First-principles data

1. HfO2 on SiO2/Si(001), mean line of the regular Si atoms inside the amorphous SiO2 on the channel's lower face in a stack: PBEsol on HSE06 geometries (remark: one small model of the interface; the frozen core made Si's shifts 12% too large in test molecules) standard deviation over atoms of the initial-state Si 2p shift 0.54 eV
2. second transition state in the aqueous cleavage of the Al-O bond of Al(OH)2(H2O)-OSi(OH)3 (a cluster model of a silicate of Al) by H2O2 (keeping its O-O bond), 3 further explicit waters, etchant at 1 mol/L, a path on which the metal first binds the new group; at this point: H transfer: ωB97M-V/SMD//B3LYP-D4 Al-O Wiberg bond order (bond to the leaving group) 0.58, intrinsic atomic orbital charge on the central Al 1.54 e, intrinsic atomic orbital charge on the leaving O -1.07 e
3. the reaction CH3N* → CH2N* + H* on Ru(10-11): harmonic transition-state theory on r2SCAN+rVV10//rev-vdW-DF2 (remark: the same calculation in rev-vdW-DF2 missed its lab check on barriers) log10 of the forward rate constant in s⁻¹ (200 °C) 6.9, log10 of the forward rate constant in s⁻¹ (300 °C) 7.9, log10 of the forward rate constant in s⁻¹ (400 °C) 8.7, log10 of the backward rate constant in s⁻¹ (300 °C, per site at unit coverages) 6.3
4. the gas-phase reaction [InH2(OH)]2 → 2 InH2(OH): ωB97M-V//PBE0-D3(BJ) (remark: not checked against measurements) dissociation enthalpy at 298 K 202.4 kJ/mol, Gibbs energy of reaction at 298 K and 1 bar 149 kJ/mol, Gibbs energy of reaction at 500 K and 1 bar 112 kJ/mol, Gibbs energy of reaction at 700 K and 1 bar 76 kJ/mol
5. gaseous SrF, name: strontium monofluoride: ωB97M-V//ωB97X-D3(BJ) Sr 5s share of the extra electron's orbital in the relaxed anion 86 %, share of the extra electron's orbital in the relaxed anion that lies outside the free atoms' occupied shells 13 %, root-mean-square radius of the extra electron's orbital in the relaxed anion 3.1 Å
6. zinc blende GaAs [F-43m], Sn_Ga, charge +1, atom: Ga with 4 As at 2.44 to 2.47 Å, 4.1 Å from the defect: HSE06 ΔSCF on r2SCAN geometries (remark: such values missed their lab check, which had only other elements; one k-point can split like atoms by about 0.3 eV) core-level Ga 2p binding-energy shift (relative to the perfect crystal) 0.27 eV
7. bare Cu(110) slab, reaction Hf(NMe2)4 → C8H23HfN4* + H* (by C-H scission; Hf(NMe2)4 = tetrakis(dimethylamido)hafnium) at a full inhibitor layer of butanethiol (bound by BuSH → C4H9S* + ½ H2; 5.6 per nm²), less one molecule per cell,, 1.08 nm² of surface per supercell: optB88-vdW//r2SCAN+rVV10 (remark: not checked against measurements; the inhibitors move aside, over an unknown barrier) transition-state energy (relative to the separated reactants) 1.05 eV, activation barrier (from the adsorbed state) 2.07 eV
8. gas-phase dissociative electron attachment e⁻ + HCOOMe → O2CH + CH3⁻, parent molecule: methyl formate: PBE0-D3(BJ)//ωB97X-D3(BJ) (remark: not checked against measurements) thermochemical threshold energy at 0 K 3.74 eV
9. the transition state of the gas-phase oxidative addition CuI + HCl → CuHClI, triplet path: ωB97X-D3(BJ) Cl-H distance (breaking bond) 1.42 Å, Cl-H Mayer bond order (breaking bond) 0.65, Cu-Cl distance (forming bond) 2.64 Å, Cu-Cl Mayer bond order (forming bond) 0.32, Cu-H distance (forming bond) 1.83 Å, Cu-H Mayer bond order (forming bond) 0.35
10. transition state of the gas-phase reaction HN(CH3)2 + Si(OCH3)(OSiH3)3 → CH3OH + Si(OSiH3)3(N(CH3)2), singlet path, step 1 of 2; second reactant: a molecular model of a methoxy group; surface modeled: silica: ωB97X-D3(BJ) Si-N distance (bond that the reaction forms) 1.88 Å, Si-N Mayer bond order (bond that the reaction forms) 0.79
11. amorphous InGaZnO4 with 6.9 OH per nm², C atom (in a molecule with no bond to the surface; bonded to 3 H and C; one of 2 alike) of intact adsorbed Ru(EtCp)2, coverage 0.86 per nm²: r2SCAN ΔSCF on r2SCAN+rVV10 geometries (remark: its lab check passed, but had no case like this; one small patch, and a learned potential made the glass; the surface is metastable, as it has a lower form) core-level C 1s binding energy (from the vacuum level of the adsorbate-free surface, calibrated to one measured line) 289.57 eV
12. gas-phase dissociative ionization e⁻ + TiCl(NMe2)2 → TiCl(NMe2)⁺ + NMe2 + 2 e⁻: PBE0-D3(BJ)//ωB97X-D3(BJ) (remark: not checked against measurements) thermochemical threshold energy at 0 K 10.09 eV
13. m-phase ZrO2 (P21/c) containing indium at 3.12% and niobium at 3.12% of all cations, fully relaxed, single Zr30InNbO64 SQS: DFT-LDA mean static permittivity (at fixed strain) 19.8, lowest principal static permittivity (at fixed strain) 16.1, middle principal static permittivity (at fixed strain) 20.7, highest principal static permittivity (at fixed strain) 22.7
14. the reaction Ni(NO)* → Ni* + NO* on Ni-terminated δ-Ni2Si(100) (axes b < a < c): harmonic transition-state theory on optB88-vdW//rev-vdW-DF2 (remark: the same calculation in rev-vdW-DF2 missed its lab check on barriers; an earlier saddle may be higher) log10 of the forward rate constant in s⁻¹ (200 °C) 8.0, log10 of the forward rate constant in s⁻¹ (300 °C) 8.7, log10 of the forward rate constant in s⁻¹ (400 °C) 9.1, log10 of the backward rate constant in s⁻¹ (300 °C, per site at unit coverages) 9.7
15. dehydrogenation of Hacac* to acac* and H* over Rh(211), Hacac: acetylacetone (enol), acac: acetylacetonate: harmonic transition-state theory on RPBE//rev-vdW-DF2 log10 of the forward rate constant in s⁻¹ (200 °C) 5.1, log10 of the forward rate constant in s⁻¹ (300 °C) 6.6, log10 of the forward rate constant in s⁻¹ (400 °C) 7.6, log10 of the backward rate constant in s⁻¹ (300 °C, per site at unit coverages) 3.1, log10 of the reaction probability per collision from the gas (300 °C) -8.0
16. wurtzite GaN [P63mc], Ge on N's site, charge -1, atom: Ge with 4 Ga at 2.21 to 2.22 Å, part of the defect: r2SCAN ΔSCF (remark: such values missed their lab check) core-level Ge 2p binding-energy shift (relative to Ge on Ga's site at charge +1) -4.64 eV, initial-state part of the Ge 2p shift (relative to Ge on Ga's site at charge +1) -3.71 eV, final-state (screening) part of the Ge 2p shift (relative to Ge on Ga's site at charge +1) -0.93 eV
17. In-Ga-Zn oxide (amorphous, 2:2:1 metal atomic ratio), Ga atom (bonded to 4 O at 1.82 to 1.93 Å), undefected host, quenched structure no. 2: LAK on r2SCAN geometries (remark: such values missed their lab check; a learned potential made the glass) quadrupole coupling C_Q of ⁷¹Ga -17.3 MHz
18. isolated Ni atom on free-standing monolayer 1H-MoS2 stretched biaxially by 2%, with two closest-spaced S vacancies on opposite faces: rev-vdW-DF2 on r2SCAN+rVV10 geometries (remark: the same calculation in r2SCAN+rVV10 missed its lab check) binding energy (at its deepest site, against the free atom, positive if bound) 4.32 eV, energy relative to an adatom on the pristine sheet (at its deepest site) -0.82 eV
19. reactant complex (RC) for TiF4 + (CH3)3CNH2 → Ti((CH3)3CNH)F3 + HF (protolysis, gas phase), S = 0: r2SCAN-D4//ωB97X-D3(BJ) (remark: not checked against measurements) enthalpy at 298 K relative to the separated reactants -83.4 kJ/mol
20. (3NH2 + NH3)/AlN(0001) with one adsorbate on each top-layer Al, surface N atom (bonded to 2 H and Al, and to Zr of the adsorbate; accepting an H bond from N, donating an H bond to Cl, donating an H bond to N; level with the adsorbate-free surface's top heavy atom; one of 3 alike) beside intact adsorbed ZrCl4, at a coverage of 1.00/nm²: HSE06 ΔSCF on r2SCAN+rVV10 geometries (remark: its lab check passed, but had no case like this; the slab has an unscreened polarization field; the slab's own field lowers the top's lines by roughly 0.55 eV against the substrate's) core-level N 1s binding energy (from the vacuum level of the adsorbate-free surface, calibrated to one measured line) 401.54 eV, core-level N 1s binding-energy shift (relative to the substrate's own line) 0.79 eV
21. isolated Mo adatom on Cl-terminated Si(100)-(2×1) (one Cl per dimer atom): HSE06//r2SCAN+rVV10 (remark: the same calculation in r2SCAN+rVV10 missed its lab check on barriers; the adatom is metastable, as it's lower once it enters or rearranges the surface; it may sink or react before it hops; it lies within the top layers, so is no ordinary adatom; assumes that the spin changes freely along the path) hopping diffusion barrier in the easiest direction 0.751 eV, hopping diffusion barrier in the second easiest direction 0.777 eV
22. monoclinic HfO2 [P21/c], interstitial Mo, net spin 0 μB at charge +6 and 1 μB at charge +5: HISS (remark: an unsure charge correction; such values missed their lab check) vertical emission energy if radiative (electron capture at charge +6) 5.07 eV
23. the reaction Ru(CH3C(O)CC(CH3)O)(acac)(CO)2* → Ru(acac)(CO)2* + CH3C(O)CC(CH3)O* on Al-terminated RuAl(100), acac: acetylacetonate: harmonic transition-state theory on optB88-vdW//rev-vdW-DF2 (remark: the same calculation in rev-vdW-DF2 missed its lab check on barriers; the barrier may be too low, as DFT didn't follow the whole path) log10 of the backward rate constant in s⁻¹ (300 °C, per site at unit coverages) -0.7
24. amorphous In-Ga-Zn oxide (In:Ga:Zn = 1:4:1), Ga atom (neighbours O at 1.82, 1.87 and 1.94 Å; H at 1.56 Å; nearest metal Zn at 3.02 Å; 1.56 Å from the defect) at an O vacancy holding two H (charge +2; as one H on metal and a hydroxyl; the missing O was bonded to 3 Ga; nearest metals Ga at 1.8 Å, Ga at 2.4 Å, Ga at 2.8 Å, Ga at 2.9 Å and Ga at 3.1 Å): HSE06 on r2SCAN geometries (remark: such values missed their lab check; a learned potential made the glass; the sign means little, as η is near 1) quadrupole coupling C_Q of ⁷¹Ga -26.4 MHz, field-gradient asymmetry η 0.97